Calculated properties

Within PET-MAD-S 1.6 (machine-learned potential), In5GaN5Sb [P3m1] is found to have a formation energy of -0.10 eV per atom.
bismuth gallium nitride (BiGaN2) [R-3m] was studied in GGA-PBE (remark: doubtful: it includes the strain energy of another functional's geometry), where its formation energy equals 0.58 eV per atom.